overlayer of (CH₃)₃CN on the Si-terminated hexagonal MoSi₂(101̄1) surface, surface cell area 1.78 nm² / optB88-vdW//rev-vdW-DF2 (remark: not checked against measurements) / average formation energy per adsorbate at a coverage of 3.9 nm⁻², relative to gas-phase CH₄, NH₃ and H₂: 2.12 eV